{"compound": "HfO2 (hafnia)", "space_group": "P2_1/c, #14", "system": "baddeleyite structure, axes a < b < c, β = 100°, in hydrostatic tension", "method": "r2SCAN", "remark": "on a k-mesh that may miss the band edges; past the peak, where the crystal may have given way", "calculated bandgap under an average linear strain of 3.2% [eV]": 4.94}
{"compound": "Chevrel-phase LuMo6Se8", "system": "r2SCAN structure", "method": "r2SCAN", "ballistic conductance per unit area across the (0001) plane [×10¹⁵ S/m²]": 0.231, "ballistic conductance per unit area across the (10-10) plane [×10¹⁵ S/m²]": 0.0916, "ballistic conductance per unit area across the (11-20) plane [×10¹⁵ S/m²]": 0.0929, "ballistic conductance per unit area across the (10-11) plane [×10¹⁵ S/m²]": 0.150}
{"compound": "wurtzite AlN alloyed with Lu at 25% of the cation sites", "system": "stress-free, one quasi-random Al36Lu12N48 cell, single domain", "method": "r2SCAN+rVV10", "remark": "not checked against measurements", "piezoelectric stress coefficient e33 [C m⁻²]": 2.01, "piezoelectric stress coefficient e31 [C m⁻²]": -0.72, "piezoelectric stress coefficient e15 [C m⁻²]": -0.32, "piezoelectric stress constant e31,f of a clamped thin film [C m⁻²]": -1.68}
{"compound": "SiCl2 on clean Si(100)-p(2×2) with buckled dimers", "system": "coverage 0.85 per nm², intact", "method": "r2SCAN+rVV10", "remark": "at best metastable, as a reacted form is lower in r2SCAN+rVV10", "adsorbate net charge from Bader analysis [e]": -0.14, "vacuum level shift upon adsorption [eV]": 0.07}